Relaxed structures from a DFT study of cyclo[C(CH2C)CHCHCHCH] adsorbed on Ir(100)

They can include metastable forms and reference structures, such as a clean host or a free molecule. Learned potentials proposed many of the starting structures, and made any amorphous part.

A slab (C7H6Ir80), relaxed in rev-vdW-DF2 with the first 48 atoms held:
93
Lattice="10.9144 0 0 0 10.9144 0 0 0 25" pbc="T T F"
Ir 0 0 6
Ir 2.729 0 6
Ir 5.457 0 6
Ir 8.186 0 6
Ir 0 2.729 6
Ir 2.729 2.729 6
Ir 5.457 2.729 6
Ir 8.186 2.729 6
Ir 0 5.457 6
Ir 2.729 5.457 6
Ir 5.457 5.457 6
Ir 8.186 5.457 6
Ir 0 8.186 6
Ir 2.729 8.186 6
Ir 5.457 8.186 6
Ir 8.186 8.186 6
Ir 1.364 1.364 7.929
Ir 4.093 1.364 7.929
Ir 6.822 1.364 7.929
Ir 9.55 1.364 7.929
Ir 1.364 4.093 7.929
Ir 4.093 4.093 7.929
Ir 6.822 4.093 7.929
Ir 9.55 4.093 7.929
Ir 1.364 6.822 7.929
Ir 4.093 6.822 7.929
Ir 6.822 6.822 7.929
Ir 9.55 6.822 7.929
Ir 1.364 9.55 7.929
Ir 4.093 9.55 7.929
Ir 6.822 9.55 7.929
Ir 9.55 9.55 7.929
Ir 0 0 9.859
Ir 2.729 0 9.859
Ir 5.457 0 9.859
Ir 8.186 0 9.859
Ir 0 2.729 9.859
Ir 2.729 2.729 9.859
Ir 5.457 2.729 9.859
Ir 8.186 2.729 9.859
Ir 0 5.457 9.859
Ir 2.729 5.457 9.859
Ir 5.457 5.457 9.859
Ir 8.186 5.457 9.859
Ir 0 8.186 9.859
Ir 2.729 8.186 9.859
Ir 5.457 8.186 9.859
Ir 8.186 8.186 9.859
Ir 1.364 1.365 11.815
Ir 4.104 1.358 11.803
Ir 6.821 1.372 11.816
Ir 9.539 1.358 11.802
Ir 1.364 4.111 11.847
Ir 4.084 4.087 11.833
Ir 6.822 4.084 11.821
Ir 9.559 4.087 11.832
Ir 1.364 6.825 11.812
Ir 4.092 6.822 11.818
Ir 6.822 6.822 11.805
Ir 9.551 6.822 11.818
Ir 1.364 9.558 11.824
Ir 4.096 9.557 11.818
Ir 6.822 9.557 11.804
Ir 9.547 9.557 11.818
Ir 2.739 0.008 13.636
Ir 10.904 0.008 13.636
Ir 5.448 2.722 13.642
Ir 8.195 2.722 13.642
Ir 5.48 5.462 13.631
Ir 8.163 5.462 13.631
Ir 5.473 8.193 13.635
Ir 8.17 8.193 13.635
Ir 5.462 10.913 13.637
Ir 8.181 10.913 13.637
Ir 2.779 5.5 13.71
Ir 10.864 5.5 13.71
Ir 0.008 8.193 13.674
Ir 2.721 8.192 13.674
Ir 2.748 2.715 13.757
Ir 10.895 2.715 13.756
C 1.364 3.132 15.038
C 0.611 7.637 15.661
C 2.121 7.634 15.662
C 0.176 6.208 15.754
C 2.551 6.204 15.754
C 1.362 5.382 15.858
C 1.361 3.93 16.299
H 3.471 5.93 16.277
H 10.17 5.938 16.277
H 0.112 8.363 16.316
H 2.623 8.358 16.316
H 0.459 3.72 16.898
H 2.259 3.72 16.903

A slab (C7H6Ir80), relaxed in rev-vdW-DF2 with the first 48 atoms held:
93
Lattice="10.9144 0 0 0 10.9144 0 0 0 25" pbc="T T F"
Ir 0 0 6
Ir 2.729 0 6
Ir 5.457 0 6
Ir 8.186 0 6
Ir 0 2.729 6
Ir 2.729 2.729 6
Ir 5.457 2.729 6
Ir 8.186 2.729 6
Ir 0 5.457 6
Ir 2.729 5.457 6
Ir 5.457 5.457 6
Ir 8.186 5.457 6
Ir 0 8.186 6
Ir 2.729 8.186 6
Ir 5.457 8.186 6
Ir 8.186 8.186 6
Ir 1.364 1.364 7.929
Ir 4.093 1.364 7.929
Ir 6.822 1.364 7.929
Ir 9.55 1.364 7.929
Ir 1.364 4.093 7.929
Ir 4.093 4.093 7.929
Ir 6.822 4.093 7.929
Ir 9.55 4.093 7.929
Ir 1.364 6.822 7.929
Ir 4.093 6.822 7.929
Ir 6.822 6.822 7.929
Ir 9.55 6.822 7.929
Ir 1.364 9.55 7.929
Ir 4.093 9.55 7.929
Ir 6.822 9.55 7.929
Ir 9.55 9.55 7.929
Ir 0 0 9.859
Ir 2.729 0 9.859
Ir 5.457 0 9.859
Ir 8.186 0 9.859
Ir 0 2.729 9.859
Ir 2.729 2.729 9.859
Ir 5.457 2.729 9.859
Ir 8.186 2.729 9.859
Ir 0 5.457 9.859
Ir 2.729 5.457 9.859
Ir 5.457 5.457 9.859
Ir 8.186 5.457 9.859
Ir 0 8.186 9.859
Ir 2.729 8.186 9.859
Ir 5.457 8.186 9.859
Ir 8.186 8.186 9.859
Ir 1.365 1.352 11.813
Ir 4.102 1.36 11.819
Ir 6.815 1.373 11.837
Ir 9.544 1.364 11.819
Ir 1.348 4.079 11.801
Ir 4.101 4.081 11.755
Ir 6.827 4.087 11.815
Ir 9.557 4.106 11.84
Ir 1.344 6.831 11.789
Ir 4.108 6.835 11.791
Ir 6.839 6.83 11.804
Ir 1.369 9.541 11.846
Ir 9.558 9.544 11.829
Ir 4.091 9.551 11.839
Ir 6.819 9.561 11.819
Ir 9.561 6.827 11.852
Ir 0.003 0.01 13.645
Ir 2.733 0.025 13.648
Ir 5.459 0.001 13.648
Ir 0.006 2.695 13.633
Ir 8.186 2.729 13.647
Ir 2.726 5.448 13.6
Ir 8.149 5.46 13.64
Ir 5.476 8.175 13.635
Ir 8.169 8.191 13.647
Ir 8.189 10.913 13.645
Ir 2.759 2.746 13.683
Ir 5.429 2.764 13.721
Ir 5.443 5.438 13.671
Ir 10.9 5.405 13.747
Ir 2.751 8.14 13.685
Ir 0.031 8.186 13.722
C 4.038 4.2 14.734
C 2.39 5.735 15.66
C 2.352 7.25 15.655
C 0.907 7.661 15.701
C 0.978 5.29 15.77
C 0.109 6.431 15.803
C 3.555 4.793 16.089
H 0.716 4.314 16.182
H 10.016 6.42 16.216
H 3.068 7.778 16.298
H 0.641 8.534 16.303
H 4.363 5.358 16.582
H 3.201 4.016 16.788
